Formula  Symmetry  System  Functional  Remark  Result
ordered Hf0.5Zr0.5O2  Pc  substitutional Sc impurity at the Hf site neighboring a substitutional La impurity at the Hf site, polar orthorhombic phase, Hf and Zr in alternate (001) planes, charge -1, spin 1/2, about C1 symmetry, nucleus: Zr with 7 O at 2.02 to 2.29 Å, 2.09 Å from the atom with the most spin  PBEsol on HSE06 geometries  this charge is never the stable one  quadrupolar coupling constant of ⁹¹Zr -13.6 MHz; atomic spin population (Voronoi partitioning) -0.009 electrons
baddeleyite (ZrO2)  -  substitutional Si impurity at the Zr site neighboring a substitutional Ga impurity at the Zr site, charge 0, spin 1/2, about C1 symmetry, nucleus: Zr with 7 O at 2.06 to 2.22 Å, 2.22 Å from the atom with the most spin  r2SCAN on HSE06 geometries  a lower, rearranged state exists  quadrupolar coupling constant of ⁹¹Zr -46.9 MHz; atomic spin population (Voronoi partitioning) -0.011 electrons
α-quartz SiO2  P3_221  substitutional Zr impurity at the Si site neighboring a substitutional S impurity at the O site, charge -1, spin 1/2, about C1 symmetry, nucleus: Zr with 3 O at 1.97 to 2.00 Å and 1 S at 2.47 Å, part of the defect and with the most spin  HSE06  not checked against measurements  quadrupolar coupling constant of ⁹¹Zr -48.0 MHz; quadrupolar asymmetry parameter ηQ 0.75
zircon (ZrSiO4)  -  substitutional Al impurity at the Si site, charge 0, spin 1/2, about Cs symmetry, nucleus: Zr with 8 O at 2.07 to 2.30 Å, 2.22 Å from the atom with the most spin  DD-PBE0 on HSE06 geometries  a lower, rearranged state exists; the sign means little, as η is near 1  quadrupolar coupling constant of ⁹¹Zr -14.7 MHz
baddeleyite-type HfO2  -  substitutional Zr impurity at the Hf site neighboring a substitutional La impurity at the Hf site, charge +2, spin 3/2, about C1 symmetry, nucleus: Zr with 7 O at 2.05 to 2.19 Å, part of the defect, 7.86 Å from the atom with the most spin  DD-PBE0 on HSE06 geometries  -  quadrupolar coupling constant of ⁹¹Zr 11.3 MHz; atomic spin population (Voronoi partitioning) -0.026 electrons